| crystal | system | functional | remark | result |
|---|---|---|---|---|
| methyl-functionalized amorphous SiO2 (model of SiOCH) with 2.8 Si-CH3/nm² and 1.4 OH/nm² | reaction [C5H9O2]* + Ru(EtCp)2 → EtCp* + [C5H9O2]Ru(EtCp) (Ru(EtCp)2 = bis(ethylcyclopentadienyl)ruthenium) at a full inhibitor layer of pivalic acid (bound by tBuCOOH + OH* → C5H9O2* + H2O; 0.7 per nm²), lateral cell area 1.45 nm², under 10 Pa of gas | transition-state theory on r2SCAN+rVV10 | not checked against measurements; a higher saddle may lie on the way; from a constrained structure, not a true saddle; one patch of a glass that a learned potential made; the slab may have a lower form; with estimated vibrations | log₁₀ of the Arrhenius prefactor for the surface reaction starting from the adsorbed state, in s⁻¹, at 250 °C 13.2; log10 of the forward rate constant from the adsorbed state (s⁻¹) at 250 °C -27.5 |
| amorphous HfO2 surface bearing 6.7 OH groups per nm² | reaction O-H* + Ru(tmm)(CO)3 → O-Ru(CO)3(tmm·H)* (Ru(tmm)(CO)3 = tricarbonyl(trimethylenemethane)ruthenium) at a full inhibitor layer of butylphosphonic acid (bound by BuPO3H2 + OH* → PC4H10O3* + H2O; 3.3 per nm²), lateral cell area 1.19 nm², under 10 Pa of gas | transition-state theory on r2SCAN+rVV10 | not checked against measurements; a higher saddle may lie on the way; from a constrained structure, not a true saddle; one patch of a glass that a learned potential made; with estimated vibrations | log₁₀ of the Arrhenius prefactor for the surface reaction starting from the adsorbed state, in s⁻¹, at 250 °C 11.9; log10 of the forward rate constant from the adsorbed state (s⁻¹) at 250 °C -13.0 |
| amorphous Al2O3 surface bearing 7.2 OH groups per nm² | reaction SiMe2(NMe2)2 → SiMe2(NMe2)* + NMe2* (SiMe2(NMe2)2 = bis(dimethylamino)dimethylsilane), lateral cell area 1.11 nm², under 10 Pa of gas | transition-state theory on r2SCAN+rVV10 | this method missed its lab check on sticking probabilities; one patch of a glass that a learned potential made; other bonds change too; the saddle covers only part of the step; the slab has a lower form; with estimated vibrations | log₁₀ of the Arrhenius prefactor for the surface reaction starting from the adsorbed state, in s⁻¹, at 250 °C 11.7; log10 of the forward rate constant from the adsorbed state (s⁻¹) at 250 °C -4.0 |
| bare Ru(0001) slab | reaction [C4H9S]* + Ru(EtCp)2 → EtCp* + [C4H9S]Ru(EtCp) (Ru(EtCp)2 = bis(ethylcyclopentadienyl)ruthenium) at a full inhibitor layer of butanethiol (bound by BuSH → C4H9S* + ½ H2; 5.7 per nm²), lateral cell area 1.57 nm², under 10 Pa of gas | transition-state theory on r2SCAN+rVV10 | not checked against measurements; from a constrained structure, not a true saddle; with estimated vibrations | log₁₀ of the Arrhenius prefactor for the surface reaction starting from the adsorbed state, in s⁻¹, at 250 °C 12.8; log10 of the forward rate constant from the adsorbed state (s⁻¹) at 250 °C -65.5 |
| bare Cu(111) slab | reaction RuO4 → RuO3* + O* at a full inhibitor layer of 1,2,4-triazole (bound by triazole → C2H2N3* + ½ H2; 5.4 per nm²), lateral cell area 1.48 nm², under 10 Pa of gas | transition-state theory on r2SCAN+rVV10 | not checked against measurements; from a constrained structure, not a true saddle; the inhibitors move aside, over an unknown barrier; the rate leaves out the wait in a deeper state, so may be far too fast; the top may be a constrained point on the way into the layer; with estimated vibrations | log₁₀ of the Arrhenius prefactor for the surface reaction starting from the adsorbed state, in s⁻¹, at 250 °C 12.1; log10 of the forward rate constant from the adsorbed state (s⁻¹) at 250 °C 9.6 |
| bare W(110) slab | reaction [S]* + HfCp2Cl2 → Cl* + [S]Hf(C5H5)2Cl* (HfCp2Cl2 = dichlorobis(cyclopentadienyl)hafnium) at a full inhibitor layer of butanethiol (bound by BuSH → C4H9* + S* + ½ H2; 2.7 per nm²), lateral cell area 1.48 nm², under 10 Pa of gas | transition-state theory on r2SCAN+rVV10 | not checked against measurements; from a constrained structure, not a true saddle; with estimated vibrations | log₁₀ of the Arrhenius prefactor for the surface reaction starting from the adsorbed state, in s⁻¹, at 250 °C 12.0; log10 of the forward rate constant from the adsorbed state (s⁻¹) at 250 °C -0.1 |
| Cl-terminated Si0.5Ge0.5(100)-(2×1) (one Cl per dimer atom) | reaction SiH4 → SiH3* + H* (opening one of the surface's Si-Ge bonds), lateral cell area 1.22 nm², under 10 Pa of gas | transition-state theory on r2SCAN+rVV10 | this method missed its lab check on sticking probabilities; one random arrangement of the alloy; with estimated vibrations | log₁₀ of the Arrhenius prefactor for the surface reaction starting from the adsorbed state, in s⁻¹, at 250 °C 10.6; log10 of the forward rate constant from the adsorbed state (s⁻¹) at 250 °C -8.2 |
| hydroxylated (0001) surface of wurtzite ZnO with 5.6 bridging OH groups per nm² | reaction O-H* + SiMe3(NMe2) → O-SiMe3* + HNMe2 (SiMe3(NMe2) = (dimethylamino)trimethylsilane), lateral cell area 1.08 nm², under 10 Pa of gas | transition-state theory on r2SCAN+rVV10 | this method missed its lab check on sticking probabilities; a lower path may exist; includes a rearrangement of the surface; the polar slab has an unscreened field; with estimated vibrations | log₁₀ of the Arrhenius prefactor for the surface reaction starting from the adsorbed state, in s⁻¹, at 250 °C 11.6; log10 of the forward rate constant from the adsorbed state (s⁻¹) at 250 °C 2.5 |
| amorphous Si3N4 with 4.3 NH2 and 4.3 NH per nm² | reaction HexSH → C6H13S* + H* (by S-H scission, opening one of the surface's Si-N bonds; HexSH = hexanethiol), 1.16 nm² cell, gas at 10 Pa | transition-state theory on r2SCAN+rVV10 | this method missed its lab check on sticking probabilities; its edge-sharing tetrahedra may be unusually reactive; one patch of a glass that a learned potential made; the slab has a lower form; with estimated vibrations | log₁₀ of the Arrhenius prefactor for the surface reaction starting from the adsorbed state, in s⁻¹, at 250 °C 11.5; log10 of the forward rate constant from the adsorbed state (s⁻¹) at 250 °C 3.7 |
| bare TiN(100) slab | reaction RuCp2 → C10H9Ru* + H* (by C-H scission, on the surface's metal atoms; RuCp2 = bis(cyclopentadienyl)ruthenium) at a full inhibitor layer of butylphosphonic acid (bound by BuPO3H2 → PC4H10O3* + ½ H2; 5.6 per nm²), less one molecule per cell,, lateral cell area 1.78 nm², under 10 Pa of gas | transition-state theory on r2SCAN+rVV10 | not checked against measurements; from a constrained structure, not a true saddle; with estimated vibrations | log₁₀ of the Arrhenius prefactor for the surface reaction starting from the adsorbed state, in s⁻¹, at 250 °C 12.8; log10 of the forward rate constant from the adsorbed state (s⁻¹) at 250 °C -37.5 |
| amorphous TiO2 with 4.1 OH per nm² | reaction O-[C4H12NSi]* + Ti(NMe2)4 → O-Ti(NMe2)3* + [C4H12NSi]NMe2* (Ti(NMe2)4 = tetrakis(dimethylamido)titanium) at a full inhibitor layer of bis(dimethylamino)dimethylsilane (bound by SiMe2(NMe2)2 + H* → SiC4H12N* + C2H7N; 2.0 per nm²), less one molecule per cell,, 1.46 nm² cell, gas at 10 Pa | transition-state theory on r2SCAN+rVV10 | not checked against measurements; from a constrained structure, not a true saddle; one patch of a glass that a learned potential made; the true top may be higher; with estimated vibrations | log₁₀ of the Arrhenius prefactor for the surface reaction starting from the adsorbed state, in s⁻¹, at 250 °C 13.1; log10 of the forward rate constant from the adsorbed state (s⁻¹) at 250 °C -5.8 |
| bare Mo(110) slab | reaction MoO2Cl2 → MoO2Cl* + Cl* at a full inhibitor layer of methanethiol (bound by MeSH → CH3S* + ½ H2; 7.8 per nm²), less one molecule per cell,, lateral cell area 1.54 nm², under 10 Pa of gas | transition-state theory on r2SCAN+rVV10 | not checked against measurements; with estimated vibrations | log₁₀ of the Arrhenius prefactor for the surface reaction starting from the adsorbed state, in s⁻¹, at 400 °C 13.2; log10 of the forward rate constant from the adsorbed state (s⁻¹) at 400 °C -1.8 |
| hydroxylated monoclinic ZrO2(-111), with 4.5 bridging OH per nm² | reaction O-[C3H9Si]* + Zr(NMe2)4 → O-Zr(NMe2)3* + [C3H9Si]NMe2 (Zr(NMe2)4 = tetrakis(dimethylamido)zirconium) at a full inhibitor layer of (dimethylamino)trimethylsilane (bound by SiMe3(NMe2) + H* → SiC3H9* + C2H7N; 3.0 per nm²), less one molecule per cell,, 1.33 nm² cell, gas at 10 Pa | transition-state theory on r2SCAN+rVV10 | not checked against measurements; from a constrained structure, not a true saddle; the top may be a constrained point on the way into the layer; with estimated vibrations | log₁₀ of the Arrhenius prefactor for the surface reaction starting from the adsorbed state, in s⁻¹, at 250 °C 13.1; log10 of the forward rate constant from the adsorbed state (s⁻¹) at 250 °C -1.8 |
| amorphous Ta2O5 surface bearing 4.7 OH groups per nm² | reaction MoF6 → MoF5* + F* (with one of the surface's O pulled off it and onto the Mo in the product's settled form), lateral cell area 1.27 nm², under 10 Pa of gas | transition-state theory on r2SCAN+rVV10 | this method missed its lab check on sticking probabilities; includes a surface proton's move; one patch of a glass that a learned potential made; the slab has a lower form; with estimated vibrations | log₁₀ of the Arrhenius prefactor for the surface reaction starting from the adsorbed state, in s⁻¹, at 250 °C 13.1; log10 of the forward rate constant from the adsorbed state (s⁻¹) at 250 °C 6.8 |